At the HISS level, Al_In-H complex near the a-HfO2/a-In2O3 interface (3.0 Å into the a-In2O3 from interface 1) (remark: one site in one model; shallow levels aren't counted) shows a stable charge with the Fermi level at the VBM of amorphous In2O3 of 3 e and a stable charge with the Fermi level at the CBM of amorphous In2O3 of 1 e.